DFT results

When Zr₂Ni₂Au (space group No. 127) is calculated with r²SCAN, the formation energy is -0.6 eV per atom.

We ran r²SCAN on La₃Pt₂Ga₄ (space group No. 12) and found that its formation energy is -0.9 eV per atom.